DFT results

BiTe3Y4 in Pmmm | DFT (PBEsol) | density of states within about 0.4 eV of the Fermi level 0.503 states/eV per atom | energy relative to the I4/mmm order 1.387 meV/atom
C4SiTa2Ti in P3m1, P3m1 order with 40% unlike pairs | v2-sregTM | density of states within about 0.4 eV of the Fermi level 0.395 states/eV per atom
Mo3ReS6Te2 in Imm2, -1.5% biaxial strain in the (010) plane | r2SCAN+D3(BJ) | density of states within about 0.4 eV of the Fermi level 0.251 states/eV per atom | energy relative to the unstrained cell 5.870 meV/atom | mean in-plane stress, positive in tension -3.202 GPa
DyPtSb in I-4m2, at 3 GPa | PBEsol+SOC | density of states within about 0.4 eV of the Fermi level 1.822 states/eV per atom | largest spin moment on one atom 4.640 μB | largest orbital moment on one atom, in size 2.560 μB
Cu12SnZn3 in P4/mmm, on the lattice of Ag12Zn3Sn | r2SCAN meta-GGA | density of states within about 0.4 eV of the Fermi level 0.344 states/eV per atom
ReS3SeSn in C2/m | DFT-LDA | density of states within about 0.4 eV of the Fermi level 0.281 states/eV per atom
Ag4BaMg6 in P-6m2, +6.75% shear strain between [11-20] and [0001] | HSE06 hybrid DFT | density of states within about 0.4 eV of the Fermi level 0.424 states/eV per atom
Ni5Pd5Ta2 in Pmmm, -1% uniaxial strain along [010] | DFT (PBEsol) | density of states within about 0.4 eV of the Fermi level 0.774 states/eV per atom | energy relative to the unstrained cell 0.750 meV/atom | uniaxial stress, positive in tension -1.817 GPa
FeCdSn5 in Ama2 | r2SCAN meta-GGA | density of states within about 0.4 eV of the Fermi level 0.525 states/eV per atom
Sc2FeZn4Ge2 in I4/mmm, spins alternating (110) planes | r2SCAN meta-GGA | density of states within about 0.4 eV of the Fermi level 0.389 states/eV per atom | largest spin moment on one atom 2.337 μB
parkerite-type Bi2Pd3Se2, +1.5% uniaxial strain along [001] | BLYP | density of states within about 0.4 eV of the Fermi level 0.337 states/eV per atom
GaHgVZn in I4/mmm | vdW-DF-cx | density of states within about 0.4 eV of the Fermi level 0.591 states/eV per atom
Au4GeSb2Sn in Imma, Imma order with 62% unlike pairs | vdW-DF-C09 | density of states within about 0.4 eV of the Fermi level 0.429 states/eV per atom
CuFe2O8Sr3 in Pmmm | WC | density of states within about 0.4 eV of the Fermi level 0.248 states/eV per atom | spin polarisation near the Fermi level -34.69 % | largest spin moment on one atom 3.003 μB
MoSe8Ti2Zr in P2/m | rVV10 | density of states within about 0.4 eV of the Fermi level 0.486 states/eV per atom | spin polarisation near the Fermi level 5.93 % | largest spin moment on one atom 0.707 μB
Ba6Bi3N2 in I4/mmm, +1% uniaxial strain along [110] | DFT (PBEsol) | density of states within about 0.4 eV of the Fermi level 1.133 states/eV per atom | energy relative to the unstrained cell 0.576 meV/atom | uniaxial stress, positive in tension 0.420 GPa